First-principles data

trigonal B3P2Sb [P3m1, no. 156] / DFT-PBEsol (remark: without LO-TO splitting) / highest zone-center phonon 796 cm⁻¹
trigonal MgLaPt2P2 [P-3m1, no. 164] / DFT-r2SCAN / elastic constant C33 127.6 GPa / elastic constant C44 18.63 GPa / Poisson's ratio (Hill average) 0.372 / longitudinal speed of sound in a polycrystal 4.168 km/s / transverse speed of sound in a polycrystal 1.883 km/s / elastic Debye temperature 237.6 K
cubic Rb2HgZnF6 [Fm-3m, no. 225] / DFT-PBEsol / formation energy -2.3 eV per atom
orthorhombic HfGeO4 [Pmmm, no. 47] / DFT-PBEsol (remark: without LO-TO splitting) / highest zone-center phonon 877 cm⁻¹
rhombohedral Ti4TaV3C4 [R3m, no. 160] / DFT-HSE06 / density of states within about 0.4 eV of the Fermi level 0.514 states/eV per atom
rhombohedral RaAlInBr6 [R3, no. 146] / SOGGA / calculated band gap 3.1 eV
cubic SrLu2O4 [Fd-3m, no. 227] / HSEsol / calculated band gap 4.8 eV
tetragonal HfIn2Tl [I-4m2, no. 119] / HISS / lowest optical phonon at the zone centre (negative if imaginary) 52.28 cm⁻¹